Simulation summary

## bare Ru(0001), band of the skeletal bend at N bonded to two C and two Ru (mixed with the rock of CH3 bonded to N; skeletal bend at N bonded to two C, Ru and Ti; the higher in wavenumber of 2 such; 2 modes per cell) at the reacting site after the step Ti(NMe2)4 → Ti(NMe2)3* + NMe2*, 1.0 nm² cell
rev-vdW-DF2 results
remark: not checked against measurements; the product may have lower forms
infrared intensity (per cell, field normal to the surface): 2.5 km/mol

## InGaZnO$_{4}$ (amorphous, surface OH: 6.9 nm⁻²), band of the bend of OH bonded to two Zn (the higher in wavenumber of 2 such; one mode per cell) at the reacting site before the step O-H* + O-ZnEt* → (O)2Zn* + C2H6 (earlier: ZnEt2 binds at O-H and loses Et as C2H6), 1.2 nm² cell
DFT (PBEsol) results
remark: not checked against measurements; one small patch, and a learned potential made the glass; rough, from few k-points
infrared intensity (per cell, summed over both in-plane directions): 160 km/mol

## (0001) face of beta-Si$_{3}$N$_{4}$ carrying 6.0 NH$_{2}$ sites and 6.0 NH sites per nm², band of the symmetric Si-N stretch of NH bonded to two Si (mixed with the motion of the slab's own bonds; one mode per cell) at the reacting site after the step N-H* + SiCl4 → N-SiCl3* + HCl, 1.5 nm² cell
DFT (PBEsol) results
remark: not checked against measurements; the product may have lower forms; less sure, as it couples to atoms that were held
infrared intensity (per cell, field normal to the surface): 14 km/mol

## α-cristobalite SiO2(101) with 4.9 single silanols per nm², band of the Si-O stretch of OH bonded to Si (mixed with the bend of OH bonded to Si; motion of the slab's own bonds; the higher in wavenumber of 2 such; one mode per cell) at the reacting site after the step O-HfCl2(OH)* + H2O → O-HfCl(OH)2* + HCl (earlier: HfCl4 binds at O-H and loses Cl as HCl, then H2O replaces the grafted group's Cl with OH, releasing HCl), 1.6 nm² cell
r2SCAN+rVV10 results
remark: not checked against measurements; the product may have lower forms
infrared intensity (per cell, field normal to the surface): 3.9 km/mol

## Ge(001)-2×1 with all other surface sites capped by H, band of the antisymmetric B-H stretch of BH2 bonded to two Ge (one mode per cell) at the reacting site after the step B2H6(g) → BH3* + BH3(g) (at the two atoms of one dimer (bare Ge and bare Ge)), 2.6 nm² cell
r2SCAN+rVV10 results
remark: not checked against measurements; the product may have lower forms
infrared intensity (per cell, field normal to the surface): 0.0 km/mol

## bare Mo(110), band of the rock of CH3 bonded to N (mixed with the antisymmetric N-C stretch of CH3 bonded to N; the 4th highest in wavenumber of 4 such; one mode per cell) at the reacting site before the step NMe2* → NMe* + CH3* (earlier: NMe2 is adsorbed alone), 1.1 nm² cell
r2SCAN+rVV10 results
remark: not checked against measurements
infrared intensity (per cell, field normal to the surface): 0.0 km/mol

## otherwise H-covered Si(110), band of the Ge-H stretch of GeH bonded to Ge and two Si (one mode per cell) at the reacting site after the step GeH4(g) → GeH3* + H* (at two bonded surface atoms (bare Ge and bare Ge)), 1.3 nm² cell
r2SCAN+rVV10 results
remark: not checked against measurements; the product may have lower forms
infrared intensity (per cell, field normal to the surface): 11 km/mol

## hydroxylated m-HfO$_{2}$($\bar{1}$11) with 2.3 terminal and 2.3 bridging OH groups per nm², band of the bend of OH bonded to Hf (one mode per cell) at the reacting site before the step O-H* + InMe3 → O-InMe2* + CH4, 1.3 nm² cell
r2SCAN+rVV10 results
remark: not checked against measurements
infrared intensity (per cell, field normal to the surface): 26 km/mol

## Ir(111) (clean), band of the antisymmetric C-H stretch of CH2 bonded to C and Ir (one mode per cell) at the reacting site after the step Ru(EtCp)2 → C14H17Ru* + H* (Ru(EtCp)2 dissociates at a C-H bond of an ethyl's CH3), 1.0 nm² cell
DFT (PBEsol) results
remark: not checked against measurements; the product may have lower forms
infrared intensity (per cell, field normal to the surface): 0.5 km/mol

## bare Rh(111), band of the Rh-O stretch of O bonded to Mo and Rh (2 modes per cell) at the reacting site after the step MoO2Cl2 → MoO2Cl* + Cl*, 1.0 nm² cell
rev-vdW-DF2 results
remark: not checked against measurements; the product may have lower forms
infrared intensity (per cell, field normal to the surface): 3.5 km/mol

## hydroxyl-terminated α-Al$_{2}$O$_{3}$(0001) (15.3 μ-OH/nm²), band of the Al-O stretch of OH bonded to two Al (4 modes per cell) at the reacting site after the step O-H* + MoOCl4 → O-MoOCl3* + HCl, 1.4 nm² cell
rev-vdW-DF2 results
remark: not checked against measurements; the product may have lower forms; less sure, as it couples to atoms that were held
infrared intensity (per cell, field normal to the surface): 4.9 km/mol

## bare Al(111), band of the bend of CH bonded to two C and Ru (the 6th highest in wavenumber of 6 such; 3 modes per cell) at the reacting site after the step RuCp2 → Ru(C5H5)* + C5H5*, 1.1 nm² cell
rev-vdW-DF2 results
remark: not checked against measurements; the product may have lower forms
infrared intensity (per cell, field normal to the surface): 49 km/mol